DFT results

With LAK ΔSCF on r2SCAN geometries, we obtain for a Zn atom (neighbours O at 1.91, 1.93, 1.95 and 2.05 Å; nearest metal Ga at 3.00 Å; 3.68 Å from the defect) at interstitial H (charge +1; as a hydroxyl; nearest metals Zn at 2.4 Å, Ga at 2.5 Å, In at 2.7 Å, In at 2.7 Å and In at 3.0 Å) in amorphous In-Ga-Zn oxide (In:Ga:Zn = 5:1:6) (remark: not checked against measurements; a learned potential made the glass; includes a lasting rearrangement of the glass; without the cell's charged background, about 0.2 eV higher per unit of positive charge) an EB(Zn 2p) − ⟨EB(Zn 2p, defect-free film)⟩ of -0.33 eV.
With HSE06 ΔSCF, we obtain for a Zn atom (bonded to 4 O at 1.90 to 2.09 Å; 3.2 Å from the defect's centre; 1.8 Å into the amorphous InGaZnO4 from the interface) at an O vacancy with added F (charge +1; 4.0 Å into the amorphous InGaZnO4 from the interface) in a stack of amorphous SiO2 on amorphous InGaZnO4 (model 2) (remark: atoms' shifts narrowly missed their lab check; one small model of the interface; includes a wider rearrangement of the stack; atoms move off their sites) a Zn 2p core-level shift relative to the same atom in the defect-free structure of -0.05 eV.
Calculations on a Zn atom (with a share of the trapped electrons; neighbours O at 1.96, 2.00 and 2.17 Å; nearest metal Zn at 2.57 Å; 1.63 Å from the defect) at an O vacancy (charge 0; the missing O was bonded to 4 Zn; nearest metals Zn at 1.6 Å, Zn at 1.8 Å, Zn at 1.9 Å, Zn at 2.6 Å and Ga at 3.5 Å) in amorphous In-Ga-Zn oxide (In:Ga:Zn = 1:3:6) with HSE06 ΔSCF on r2SCAN geometries (remark: not checked against measurements; a learned potential made the glass) yield an EB(Zn 2p) − ⟨EB(Zn 2p, defect-free film)⟩ of -0.12 eV.
Calculations on a Zn atom (with a share of the trapped electrons; neighbours O at 1.95 and 1.97 Å; nearest metal Zn at 2.36 Å; 2.09 Å from the defect) at an O vacancy (charge 0; the missing O was bonded to 1 In and 3 Zn; nearest metals Zn at 1.6 Å, Zn at 2.1 Å, Zn at 2.3 Å, In at 2.6 Å and Zn at 3.3 Å) in amorphous In-Zn oxide (In:Zn = 1:5) with HSE06 ΔSCF on r2SCAN geometries (remark: not checked against measurements; a learned potential made the glass) yield an EB(Zn 2p) − ⟨EB(Zn 2p, defect-free film)⟩ of 0.53 eV.
Calculations on a Zn atom (neighbours O at 1.90, 1.92, 2.04 and 2.20 Å; nearest metal Zn at 2.90 Å; 3.39 Å from the defect) at an O vacancy (charge +2; the missing O was bonded to 1 In, 2 Ga and 1 Zn; nearest metals Ga at 2.1 Å, Ga at 2.3 Å, In at 2.7 Å, Ga at 3.0 Å and Zn at 3.0 Å) in amorphous In-Ga-Zn oxide (In:Ga:Zn = 2:1:1) with r2SCAN ΔSCF (remark: not checked against measurements; a learned potential made the glass; includes a lasting rearrangement of the glass; without the cell's charged background, about 0.2 eV higher per unit of positive charge) yield an EB(Zn 2p) − ⟨EB(Zn 2p, defect-free film)⟩ of 0.39 eV.
Calculations on a Zn atom (neighbours O at 1.94, 2.04, 2.11 and 2.43 Å; H at 1.75 Å; nearest metal In at 3.07 Å; 1.75 Å from the defect) at an O vacancy with one H 3.4 Å away (charge -1; as H on metal; the missing O was bonded to 3 In and 1 Zn; the metals nearest to the vacant site are In at 1.7 Å, In at 2.0 Å, In at 2.4 Å, In at 2.5 Å and Zn at 3.7 Å) in amorphous indium-zinc oxide (5:1 In:Zn) with HSE06 ΔSCF on r2SCAN geometries (remark: not checked against measurements; a learned potential made the glass; the structure isn't a minimum in HSE06; it may ionize in a larger cell; metals trap two of the electrons, and in HSE06 such forms are almost never as stable as charge +1; without the cell's charged background, about 0.2 eV higher per unit of positive charge) yield an EB(Zn 2p) − ⟨EB(Zn 2p, defect-free film)⟩ of 0.51 eV.
With PBEsol ΔSCF on r2SCAN geometries, we obtain for the Vac_N–Zn_Ga pair in wurtzite gallium nitride (P6₃mc, #186) (charge 0, atom: Zn with 3 N at 1.97 Å, part of the defect) (remark: such values missed their lab check, which had only other elements) a ΔEB(Zn 2p) relative to Zn_Ga (q = -1) of 1.04 eV.
With r2SCAN ΔSCF, we obtain for a Zn atom (neighbours O at 1.94, 1.97, 1.98 and 2.05 Å; nearest metal Zn at 2.49 Å; 3.64 Å from the defect) at interstitial H (charge +1; as a hydroxyl; nearest metals In at 2.6 Å, In at 2.7 Å, In at 2.7 Å, Zn at 2.8 Å and In at 2.9 Å) in amorphous indium-zinc oxide (2:1 In:Zn) (remark: not checked against measurements; a learned potential made the glass; includes a lasting rearrangement of the glass; without the cell's charged background, about 0.2 eV higher per unit of positive charge) an EB(Zn 2p) − ⟨EB(Zn 2p, defect-free film)⟩ of 0.47 eV.